{"formula": "gamma′-O5V2", "sg": "Pnma, #62", "xc": "r2SCAN+U", "heat of formation [eV/atom]": -2.3, "measured": "O5V2 (Pmmn): formation enthalpy = -373 kcal/mol (298 K)"}